Computed values

Formula & Symmetry & Theory & MLIP molecular adsorption energy of NH₃ (MLIP-relaxed structures) [eV] \\
\hline
Mn₂FeAl₃(103) & P4/mmm, tetragonal & PET-MAD & -0.54 \\